Simulation summary

At the r2SCAN+rVV10 level, the neutral point defect v_Ge in V₂Ni₉Ge in P4/mmm, No. 123 (48-site supercell) shows a DOS near E_F (about ±0.4 eV) of 0.869 states/eV per atom, a spin polarisation in the vicinity of the Fermi level of 27.58 %, a total spin magnetic moment of the cell of 3.222 μ_B and a maximum spin magnetic moment on a single atom of 0.454 μ_B.

According to r2SCAN-L, Sc₂Ir₂O₇ in Fd3̄m, No. 227 has a DOS near E_F (about ±0.4 eV) of 0.503 states/eV per atom.

At the r2SCAN+SOC level, In substituting for Sn in Ti3Sn in Pm-3n (1 in 8) shows a DOS near E_F (about ±0.4 eV) of 1.419 states/eV per atom.

At the DFT-HSE06 level, Nb2MoRu in P4/mmm shows a DOS near E_F (about ±0.4 eV) of 0.316 states/eV per atom.

At the DFT-PBEsol level, HfTi₂Ru₆Fe₃C₃ in C2/m, No. 12 shows a DOS near E_F (about ±0.4 eV) of 0.484 states/eV per atom and a ΔE_mix vs. P4/mmm HfRu₂FeC and P4/mmm TiRu₂FeC of 2.749 meV per atom.

At the DFT-r2SCAN level, Rh substituting for Co in Fe2CoPt2Ni3 in P4mm (1 in 4) shows a DOS near E_F (about ±0.4 eV) of 0.629 states/eV per atom, a spin polarisation in the vicinity of the Fermi level of -48.68 %, a total spin magnetic moment of the cell of 42.75 μ_B and a maximum spin magnetic moment on a single atom of 3.237 μ_B.

According to DFT-r2SCAN, Nb₇Mo in I4/mmm, No. 139 has a DOS near E_F (about ±0.4 eV) of 1.243 states/eV per atom.

At the LAK level, Ta4MoRuC2N4 in Cm shows a DOS near E_F (about ±0.4 eV) of 0.397 states/eV per atom.

At the optB88-vdW level, Zr₂Ta₃C₅ in R3̄m, No. 166 shows a DOS near E_F (about ±0.4 eV) of 0.283 states/eV per atom.

According to DFT-HSE06, the point defect Ag_Au in AuCu₂ in I4/mmm, No. 139 (x_Ag = 11.1%) (remark: doubtful) has a DOS near E_F (about ±0.4 eV) of 0.203 states/eV per atom.

At the BEEF-vdW level, NiZn₁₃ in C2/m, No. 12 shows a DOS near E_F (about ±0.4 eV) of 0.233 states/eV per atom.

At the DFT-r2SCAN level, the point defect B_C in chromium titanium aluminum carbide in P6₃/mmc, No. 194 (1 of 16 replaced) shows a DOS near E_F (about ±0.4 eV) of 0.472 states/eV per atom, a spin polarisation in the vicinity of the Fermi level of 38.30 %, a total spin magnetic moment of the cell of 28.52 μ_B and a maximum spin magnetic moment on a single atom of 1.891 μ_B.